Calculated properties

Calculations on the neutral V_Si defect in Si4 Ta1 Zr5 (space group P4/m, tetragonal) (30-site supercell) with r2SCAN yield a mean outward shift of the defect site's first shell of neighbours of 0.003 Å and a largest shift of a host atom of 0.066 Å.
Calculations on the Cl_S defect in Cd3 S1 Te2 (space group Imm2, orthorhombic) (1/5 substitution) with SevenNet-0 (machine-learned potential) yield a substitution energy of -0.61 eV.
With r2SCAN, we obtain for the In1 La1 Mg1 Zn1 (110) surface (space group F-43m, cubic) (7.7 Å thin film) a mean distance to the nearest neighbour of 3.051 Å, a distance between the film's outermost nuclei of 5.917 Å and a shortest distance between two atoms of 3.001 Å.
Calculations on gamma-CuI (space group F-43m) with r2SCAN yield a lattice constant a of 6.019 Å, a density of 5.800 g/cm³, a mean distance to the nearest neighbour of 2.606 Å and a mean distance from I to its 4 nearest neighbours of 2.606 Å. As measured, it has a = 6.05 Å and a density of 5.65 g/cm³ (298 K).